Computed values

According to r²SCAN+rVV10, HfClF3 (space group Cmcm) has a lowest optical vibration of -63 cm⁻¹ and a highest vibration at Γ, with the longitudinal shift of 580 cm⁻¹.

At the r²SCAN+rVV10 level, Tl2InTaTe4 (space group I-42m) shows a lowest optical vibration of 22 cm⁻¹ and a highest vibration at Γ, with the longitudinal shift of 228 cm⁻¹.

At the r²SCAN+rVV10 level, potassium fluoride (KF3) (space group R-3m) shows a lowest optical vibration of 146 cm⁻¹, a highest vibration at Γ, with the longitudinal shift of 652 cm⁻¹ and a total width of the hyperbolic ranges of 294 cm⁻¹.

According to r²SCAN+rVV10, rhombohedral AgBiSe2 has a lowest optical vibration of 66 cm⁻¹, a highest vibration at Γ, with the longitudinal shift of 163 cm⁻¹ and a frequency of Ag in step with its own copies of 69 cm⁻¹.

According to r²SCAN+rVV10, silver aluminum iodide (AgAlI4) (space group I4_1/a) has a lowest optical vibration of 24 cm⁻¹, a highest vibration at Γ, with the longitudinal shift of 366 cm⁻¹ and a frequency of Ag in step with its own copies of 82 cm⁻¹.

At the r²SCAN+rVV10 level, HfGeTe4 (space group Cmc2_1) shows a lowest optical vibration of 41 cm⁻¹ and a highest vibration at Γ, with the longitudinal shift of 230 cm⁻¹.

According to r²SCAN+rVV10, shandite-type Co3InSnS2 has a lowest optical vibration of 72 cm⁻¹ and a highest vibration at Γ, with the longitudinal shift of 430 cm⁻¹.

At the r²SCAN+rVV10 level, ordered K0.5Li1.5Se (space group C2/m) shows a lowest optical vibration of 55 cm⁻¹, a highest vibration at Γ, with the longitudinal shift of 521 cm⁻¹ and a total width of the hyperbolic ranges of 235 cm⁻¹.

According to r²SCAN+D4, AlNb(CN2)4 (space group P2/c) has a lowest optical vibration of 88 cm⁻¹, a highest vibration at Γ, with the longitudinal shift of 2303 cm⁻¹, a total width of the hyperbolic ranges of 506 cm⁻¹ and a lowest polar vibration of 225 cm⁻¹.

At the r²SCAN+rVV10 level, Ti2O3(CNO)2 (space group C2/m) shows a lowest optical vibration of 88 cm⁻¹, a highest vibration at Γ, with the longitudinal shift of 2282 cm⁻¹, a total width of the hyperbolic ranges of 664 cm⁻¹ and a lowest polar vibration of 115 cm⁻¹.

At the r²SCAN level, tantalum hydride (TaH) (space group P4/nmm) shows a lowest optical vibration of 150 cm⁻¹, a highest vibration at Γ, without the longitudinal shift of 1269 cm⁻¹ and a frequency of H with the other atoms held of 1228 cm⁻¹.

At the r²SCAN+rVV10 level, cesium potassium uranium oxide (Cs2K8U5O20) (space group I4/m) shows a lowest optical vibration of -20 cm⁻¹ and a highest vibration at Γ, with the longitudinal shift of 803 cm⁻¹.